Simulation summary

We ran HSE06 (relaxed in HSE06) on substitutional F on the O site in amorphous In-Ga-O (In:Ga = 3:1) (at an O site originally bonded to In at 2.15 Å, In at 2.16 Å, In at 2.17 Å, In at 2.21 Å, Fermi level at the conduction band minimum, against ½F2 and ½O2) (remark: a learned potential made the glass; not checked against measurements; one site in one model) and found that its ΔE_f (charge +1) is -0.60 eV and its ΔE_f (charge -1) is 0.78 eV.